- Ta2AlB6 [P6/mmm], (0001) surface: r²SCAN (remark: on (0001), nearest to Al) TS energy for H2O bond scission calculated with the r2SCAN meta-GGA -0.05 eV